| formula | space group | method | volume [Å³ per atom] |
|---|---|---|---|
| LiCu3 | Pmm2 | PET-MAD-S 1.6 (machine-learned potential) | 12 |